InO₃RbZn (#11); DFT-r2SCAN; electron DOS effective mass 0.36 m_0; Nc at 300 K 5.4e+18 cm^-3; energy difference between the first and second conduction bands 2.01 eV; effective hole mass 1.9 m_0; density-of-states mass md* for holes 6.2 m_0; 300 K effective density of valence-band states NV 3.9e+20 cm^-3
C₄K₃N₄O₂Re (#2); DFT-r2SCAN; electron DOS effective mass 9.1 m_0; Nc at 300 K 6.9e+20 cm^-3; energy difference between the first and second conduction bands 0.00 eV; effective hole mass 23 m_0; density-of-states mass md* for holes 19 m_0; 300 K effective density of valence-band states NV 2e+21 cm^-3
Ba2LaCo2TaO8 (P2/m); r2SCAN+U; electron DOS effective mass 1.1 m_0; Nc at 300 K 2.8e+19 cm^-3; spacing of the two lowest conduction bands in the spin channel of the CBM 1.34 eV; effective hole mass 1.4 m_0; density-of-states mass md* for holes 4.3 m_0; 300 K effective density of valence-band states NV 2.3e+20 cm^-3
BaMo₂O₁₁Se₂ (#36); DFT-r2SCAN; electron DOS effective mass 3.5 m_0; Nc at 300 K 1.6e+20 cm^-3; energy difference between the first and second conduction bands 0.02 eV; effective hole mass 6.9 m_0; density-of-states mass md* for holes 6.2 m_0; 300 K effective density of valence-band states NV 3.9e+20 cm^-3